Calculated properties

| Compound | Space group | System | Theory | Result |
|---|---|---|---|---|
| cubic CoRh2O4 (cobalt rhodite) | No. 227 | -2.25% biaxial strain in the (001) plane | PET-OMat-S (machine-learned potential) | energy relative to the unstrained cell 7.726 meV/atom; mean in-plane stress, positive in tension -5.150 GPa |
| rhombohedral ordered In0.5Al0.5As0.5Sb0.5 | No. 160 | +6.75% shear strain between [0001] and [11-20] | PET-OMAD-S (machine-learned potential) | energy relative to the unstrained cell 8.569 meV/atom; shear stress 1.412 GPa |
| trigonal In4Al2As3Sb3 | No. 156 | +1.6% uniaxial strain along [11-20] | PET-OMat-S (machine-learned potential) | energy relative to the unstrained cell 1.441 meV/atom; uniaxial stress, positive in tension 0.951 GPa |
| rhombohedral AgCu7O4 | No. 166 | -4.5% uniaxial strain along [1-100] | PBE | energy relative to the unstrained cell 2.045 meV/atom; uniaxial stress, positive in tension -0.946 GPa |
| monoclinic ordered Sn0.2Si0.8 | No. 8 | +0.5% biaxial strain in the (010) plane | WC | energy relative to the unstrained cell 0.608 meV/atom; mean in-plane stress, positive in tension 0.841 GPa |
| half-Heusler NbCoSn | - | +1.5% biaxial strain in the (001) plane | r2SCAN | energy relative to the unstrained cell 8.255 meV/atom; mean in-plane stress, positive in tension 5.043 GPa |
| orthorhombic ordered Ga0.75Al0.25Sb0.5As0.5 | No. 25 | +1% biaxial strain in the (100) plane | r2SCAN | energy relative to the unstrained cell 2.051 meV/atom; mean in-plane stress, positive in tension 1.322 GPa |
| SnGeSi2O8 | Immm | +1.5% shear strain between [001] and [100] | MACE-MPA-0 (machine-learned potential) | energy relative to the unstrained cell 0.706 meV/atom; shear stress 1.577 GPa |